DFT results

Compound & Space group & Functional & Remark & Mixing energy relative to AlNb2Mo3 and AlNb2W3 in the Cmmm structure [meV atom⁻¹] \\
\hline
monoclinic AlNb2MoW2 & C2/m & DFT (LDA) & doubtful: it includes the strain energy of another functional's geometry & 9.668 \\